Simulation summary

Calculations on CaLaFeSbO6 in No. 1 with HSE06, on the structure from r2SCAN+U yield an electronic part of the relative permittivity (ε_el) of 4.02.

Calculations on ZnAl10O16 in R3m with r²SCAN yield an electronic part of the relative permittivity (ε_el) of 3.04, a lowest optical phonon frequency ω_opt(Γ) of 138 cm-1 and a highest optical phonon frequency for q → 0 including the nonanalytic term of 927 cm-1.

Calculations on ZnGaPS in No. 160 with r2SCANh yield an electronic part of the relative permittivity (ε_el) of 6.90, a lowest optical phonon frequency ω_opt(Γ) of 79 cm-1 and a highest optical phonon frequency for q → 0 including the nonanalytic term of 409 cm-1.

Calculations on indium titanate (In2TiO5) in No. 62 with r²SCAN yield an electronic part of the relative permittivity (ε_el) of 4.97, a lowest optical phonon frequency ω_opt(Γ) of 71 cm-1, a highest optical phonon frequency for q → 0 including the nonanalytic term of 847 cm-1, a frequency of the softest polar mode of 78 cm-1 and a birefringence in the static limit of 1.10.